Task: estimate the WC result for an arsenic substitutional on silicon (site 2 of 3) in Ge₂Si₃ [#119] (1 in 18) (remark: doubtful: it includes the strain energy of another functional's geometry).
Answer: substitutional energy 0.6 eV

Q: What does PBEsol give for an aluminum substitutional on silicon in HfTa₂WSi₂ [#42] (1 in 12)?
A: The substitutional energy is 1.3 eV.

Task: estimate the rMS-RPBEl result for a gallium substitutional on tin (site 2 of 3) in Sn₃Ge₄Se₂Te₅ [#8] (1 in 9) (remark: doubtful: it includes the strain energy of another functional's geometry).
Answer: substitutional energy 0.2 eV

Q: What does r2SCAN+D3(BJ)-ATM give for In substituting for Cd in Cs3CdCl5 [I4/mcm] (1 in 4) (remark: doubtful: it includes the strain energy of another functional's geometry)?
A: The substitutional energy is 1.3 eV.

Task: estimate the r2SCAN+D3(BJ) result for an antimony substitutional on selenium in AgSe₂NbO₇ [#63] (1 in 8) (remark: doubtful).
Answer: substitutional energy -0.9 eV

Task: estimate the BLYP result for an antimony substitutional on bismuth (site 2 of 2) in LiIrBi₂O₆ [#146] (1 in 6) (remark: doubtful: it includes the strain energy of another functional's geometry).
Answer: substitutional energy 1.0 eV

Q: What does MS-B86bl give for a platinum substitutional on antimony in Sb₂Se₂Te [#166] (1 in 26) (remark: doubtful: it includes the strain energy of another functional's geometry)?
A: The substitutional energy is 0.6 eV.

Task: estimate the SevenNet-l3i5 (machine-learned potential) result for O substituting for C (next to 2 Hf and 4 Zr) in HfZr6C2N5 [Imm2] (1 in 4).
Answer: substitutional energy -3.0 eV

Task: estimate the r2SCAN+rVV10 result for a cobalt substitutional on iridium (next to 2 In and 10 Ir) in Ir₈In [#139] (1 in 24) (remark: doubtful: it includes the strain energy of another functional's geometry).
Answer: substitutional energy -0.1 eV

Task: estimate the SOGGA11 result for a zinc substitutional on platinum in Mg₅YPt [#63] (1 in 6) (remark: doubtful: it includes the strain energy of another functional's geometry).
Answer: substitutional energy 2.3 eV

Task: estimate the r2SCAN+rVV10 result for a zirconium substitutional on niobium (next to 12 Co and 4 Nb) in TiNb₃Co₈ [#156] (1 in 9) (remark: doubtful: it includes the strain energy of another functional's geometry).
Answer: substitutional energy -0.2 eV

Q: What does r2SCAN+rVV10 give for a germanium substitutional on arsenic (4-fold site) in Mg₄PbP₂As₂ [#123] (1 in 8) (remark: doubtful: it includes the strain energy of another functional's geometry)?
A: The substitutional energy is 0.1 eV.

Task: estimate the r2SCAN result for W substituting for Sn in chalcopyrite ZnSnP2 [I-42d] (1 in 8).
Answer: substitutional energy 1.7 eV

Task: estimate the PBEsol result for Fe substituting for Ru in Mg2RuPt9 [P4/mmm] (1 in 4) (remark: doubtful).
Answer: substitutional energy -1.2 eV

Task: estimate the PET-OMat-S (machine-learned potential) result for a lutetium substitutional on zirconium in 1T-ZrTe₂ (1 in 9) (remark: doubtful: it includes the strain energy of another functional's geometry).
Answer: substitutional energy -0.4 eV

Q: What does HSE06 give for a nickel substitutional on lithium in antifluorite Li₂O (1 in 32) (remark: doubtful: it includes the strain energy of another functional's geometry)?
A: The substitutional energy is 3.4 eV.

Q: What does PBEsol give for S substituting for Se (site 2 of 2) in Ca2MgSe3 [Immm] (1 in 15)?
A: The substitutional energy is -0.3 eV.

Task: estimate the r2SCAN+D3(BJ) result for Ru substituting for Ir in Ba2Ir3O9 [I23] (1 in 6).
Answer: substitutional energy -0.7 eV

Task: estimate the BEEF-vdW result for an yttrium substitutional on hafnium (6-fold site) in Hf₃Co₄Ge₂Si₂ [#12] (1 in 9) (remark: doubtful: it includes the strain energy of another functional's geometry).
Answer: substitutional energy -0.2 eV

Q: What does r2SCAN give for Ge substituting for In in Pt3In [C2/m] (1 in 8)?
A: The substitutional energy is 1.1 eV.

Task: estimate the PBEsol result for a zirconium substitutional on lanthanum in SrLaRh₅As₂ [#123] (1 in 4).
Answer: substitutional energy -1.2 eV

Q: What does PBEsol give for Ta substituting for V (site 4 of 4) in HfV8Mo3 [P3m1] (1 in 24)?
A: The substitutional energy is 0.6 eV.

Q: What does r2SCAN give for Zn substituting for Ga in K2LiGaAs2 [Cmce] (1 in 4)?
A: The substitutional energy is 0.8 eV.

Task: estimate the TM result for a vanadium substitutional on tantalum (12-fold site) in Ta₃B₄ [#71] (1 in 15) (remark: doubtful: it includes the strain energy of another functional's geometry).
Answer: substitutional energy 0.3 eV

Task: estimate the PET-OMat-S (machine-learned potential) result for a gold substitutional on ruthenium in Hf₂MoRu [#123] (1 in 8).
Answer: substitutional energy 0.3 eV

Q: What does LDA give for a niobium substitutional on molybdenum (site 2 of 2) in TiMoC [#160] (1 in 8) (remark: doubtful: it includes the strain energy of another functional's geometry)?
A: The substitutional energy is -0.2 eV.

Q: What does r2SCAN+SOC give for Y substituting for La in LaPdSi [P213] (1 in 8) (remark: doubtful: it includes the strain energy of another functional's geometry)?
A: The substitutional energy is 0.1 eV.

Task: estimate the MACE-MPA-0 (machine-learned potential) result for a cadmium substitutional on copper in KCuS [#62] (1 in 8).
Answer: substitutional energy 0.9 eV

Q: What does r2SCAN give for F substituting for O (site 3 of 3) in Mg3Pb3P2TeO14 [P321] (1 in 28) (remark: doubtful: two programs disagree under PBEsol)?
A: The substitutional energy is 1.4 eV.

Q: What does PET-OMat-S (machine-learned potential) give for a manganese substitutional on silicon in hexagonal Nb₅Si₃ (1 in 12)?
A: The substitutional energy is 1.8 eV.

Q: What does r2SCAN give for a tantalum substitutional on titanium in TiV₅Sn₂ [#115] (1 in 4)?
A: The substitutional energy is 0.3 eV.

Task: estimate the PBEsol result for Sn substituting for Al in Y3AlO [R-3m] (1 in 7).
Answer: substitutional energy -0.7 eV